Calculated properties

crystal & space group & system & theory & remark & result \\
\hline
diffusion of the pair of substitutional Ti and a vacancy on Si sites along the (110) twin boundary in MnP-type NiSi & - & - & r2SCAN & not checked against measurements & migration barrier E_m, [001] direction 2.15 eV; migration barrier E_m, [1-10] direction 2.15 eV; lowest-direction migration energy relative to bulk 0.99 eV; migration barrier in the easiest direction minus the bulk's, plus the segregation energy -0.54 eV \\
transition state of the gas-phase protolysis Mo(CH2CHCH2)Cp(CO)2 + (CH3)2NNH2 → Mo(CH3N(CH3)NH)Cp(CO)2 + CH3CHCH2 & - & reaction path with 2S+1 = 1 & ωB97X-D3(BJ) & - & interatomic distance R(Mo-C) of the cleaving bond 2.50 Å; MBO(Mo–C) for the breaking bond 0.83; interatomic distance R(H-N) of the cleaving bond 1.38 Å; MBO(H–N) for the breaking bond 0.31; r_Mo–N (forming bond) 2.18 Å; Mayer bond order of the forming Mo-N bond 0.63 \\
gas-phase protolysis Ru(acac)2(CO)2 + HCl → Ru(acac)Cl(CO)2 + Hacac & - & Hacac: acetylacetone (enol), acac: acetylacetonate & PBE0-D3(BJ)//ωB97X-D3(BJ) & the same calculation in ωB97M-V missed its lab check on transition metals' reaction enthalpies & enthalpy change of the reaction at 298 K 50.1 kJ mol⁻¹ \\
Nb3Al & Pm-3n & unsupported (110) film with a thickness of 1.01 nm, made, 11-atomic-layer slab, Nb-terminated on both sides, unrelaxed spacing of 0.92 Å to the subsurface Al layer & PBEsol on rescaled r²SCAN geometries & functionals differ widely on its moments & Fermi-level DOS per atom 1.45 states/(eV atom) \\
monoclinic HfO2(-111) surface, hydroxylated to 2.3 terminal OH nm⁻² and 2.3 bridging OH nm⁻², with 2.3 H2O nm⁻² & - & reaction O-H* + Zr(NMe2)4 → O-Zr(NMe2)3* + HNMe2 (first ligand exchange), 1.31 nm² supercell & ωB97M-V//r²SCAN+rVV10 & not checked against measurements; other bonds change too & adsorption energy before reaction (negative if bound) -1.69 eV; reaction energy from separated reactants to separated products -2.21 eV; reaction energy from separated reactants to adsorbed products, before desorption -2.02 eV \\
SiO2 on Si3N4 & - & added P atom (bonded to 3 N at 1.62 to 1.66 Å; 2.0 Å into the amorphous Si3N4 from the interface) at a Si dangling bond (backed by three N) with P in place of the Si (charge +1; spin moment 1 μB; 2.0 Å into the amorphous Si3N4 from the interface) in a stack & HSE06 & one small model of the interface & ground-state intrinsic atomic orbital charge q_IAO of P 1.42 e \\
a-In–Ga–Zn–O with cation ratio In:Ga:Zn = 2:1:3 & - & O atom (of those within 4 Å) whose 1s level changes most at an O vacancy (charge 0) & r²SCAN with a full core hole & such values missed their lab check; a learned potential made the glass; some sites may ionize in a larger cell; some sites include a lasting rearrangement of the glass & photon energy at which the O K-edge absorption cross-section rises to 0.25 Mb (mean of the 5 sites where the absorber is bonded to 1 In, 1 Ga and 2 Zn, 1 eV broadening, calibrated on the experimental ZnO peak) 531.98 eV; mean O K-edge centroid energy for 27 sites (528–548 eV window, 1 eV broadening, calibrated against the experimental ZnO peak) 538.46 eV; min E_centroid across 27 sites for O K-edge XAS (528–548 eV, 1 eV broadening, calibrated on the measured ZnO peak) 538.15 eV; O K-edge absorption centroid (528–548 eV, 1 eV broadening, calibrated to the measured ZnO peak, maximum over 27 sites) 539.09 eV; 1σ width of the distribution of O K-edge spectral centroids over 27 absorbing sites 0.21 eV; normalized first moment of the O K-edge XAS (528 to 548 eV, 1 eV broadening, aligned to the measured ZnO peak), averaged across the 3 sites with bonds to 2 In and 1 Ga 538.35 eV \\
OsSi & Pm-3m & unsupported (100) film with a thickness of 3.09 nm, made, 21 atomic layers, symmetric Si termination & PBEsol on rescaled r²SCAN geometries & functionals differ widely on its moments & Fermi-level DOS per atom 0.314 states/(eV atom) \\
amorphous oxide of In and Ga in the atomic ratio 1:5 & - & O atom (bonded to 3 Ga; 2.91 Å from the defect) at an O vacancy holding one H (charge +1; as H on metal; the missing O was bonded to 1 In and 2 Ga; nearest metals Ga at 1.6 Å, Ga at 2.0 Å, In at 2.5 Å, Ga at 3.3 Å and Ga at 3.6 Å) & r2SCAN & such values missed their lab check; a learned potential made the glass; the sign means little, as η is near 1 & NQCC C_Q for ¹⁷O -4.54 MHz; asymmetry parameter η of the electric field gradient tensor 0.98 \\
SiH3N(CH3)2(ads) → N(CH3)2(ads) + SiH3(ads) on TaSi2(10-12) (Si termination, Br precoverage 7.9 nm⁻²) & - & supercell area of 1.53 nm² & RPBE//rev-vdW-DF2 & the layer has a lower arrangement that the search missed; the saddle has no imaginary mode on a rigid slab; the surface itself rearranges; the layer rearranges into a higher form than its reference, and a lower one may exist; may include a further rebuilding of the surface; a lower path, on which other bonds change too, may exist & apparent activation energy relative to the gas-phase reactant 5.15 eV \\
SiH3N(CH3)2(ads) → N(CH3)2(ads) + SiH3(ads) on Mo3Si(110) (Si termination, I precoverage 5.9 nm⁻²) & - & supercell area of 1.35 nm² & harmonic transition-state theory on RPBE//rev-vdW-DF2 & the layer rearranges into a higher form than its reference, and a lower one may exist; may be too fast, as any rise to the separated fragments isn't counted; the reactant is unbound in this method, so this means little & log10 of the forward rate coefficient in s⁻¹ at 200 °C -28.0; log10 of the forward rate coefficient in s⁻¹ at 300 °C -21.4; log10 of the forward rate coefficient in s⁻¹ at 400 °C -16.8 \\
Ga2O3 & C2/m & decohesion at a (100) layer of interstitial hydrogen atoms, β-Ga2O3-type structure, b < c < a, β = 104°, 11.29 H/nm² (2 per primitive surface cell), charge-neutral cell, cleaved between atomic planes 1.83 Å apart, O-terminated on both faces & r²SCAN+rVV10 on r²SCAN geometries & not checked against measurements; the guests' form in the crystal is probably only metastable & change in unrelaxed cleavage energy per H atom with respect to the pristine crystal -0.36 eV; maximum traction under rigid separation (estimated at the r2SCAN peak-traction opening) 11.2 GPa; peak traction change Δσ_max/σ_max,0 relative to the pure crystal (estimated at the r²SCAN peak opening) -36.2 % \\